Simulation summary

DFT-r2SCAN run on cubic Ti6IrNi [Pm-3] finished: mean atomic volume = 15 Å³/atom
DFT-HSE06 run on RaTe [Fm-3m] finished: mean atomic volume = 47 Å³/atom